First-principles data

c-diindium trioxide, V_In–Mg_In center, charge 0, spin 1, on the In site with 6 O at a mean 2.18 Å and the In site with 6 O at a mean 2.19 Å, about C1 symmetry, nucleus: In with 5 O at 2.09 to 2.16 Å, 3.71 Å from the atom with the most spin
functional: DD-PBE0 on HSE06 geometries
CQ(¹¹⁵In): 257 MHz
spin-up minus spin-down electron count in the atom's Voronoi cell: 0.002 electrons

InGaZnO4 (P2/m), Tc on Ga's site, Ga and Zn ordered in rows, charge +2, spin 1, about Cs symmetry, nucleus: In with 6 O at 2.13 to 2.26 Å, 3.67 Å from the atom with the most spin, mean of 2 alike
functional: DD-PBE0 on HSE06 geometries
remark: the sign means little, as η is near 1
CQ(¹¹⁵In): 157 MHz